{"formula": "intermetallic Ta2Pd", "sg": "Fmmm", "xc": "r2SCAN meta-GGA", "calculated band gap with spin-orbit coupling [eV]": 0.00}
{"formula": "intermetallic Sr7Al4Sn9", "sg": "Fmm2", "xc": "r2SCAN meta-GGA", "calculated band gap with spin-orbit coupling [eV]": 0.00}
{"formula": "Sc2Pt4InGe", "sg": "Amm2", "xc": "r2SCAN meta-GGA", "calculated band gap with spin-orbit coupling [eV]": 0.00}
{"formula": "KIrCl6 (potassium iridium chloride)", "sg": "F-43m", "xc": "r2SCAN+rVV10", "calculated band gap with spin-orbit coupling [eV]": 0.00}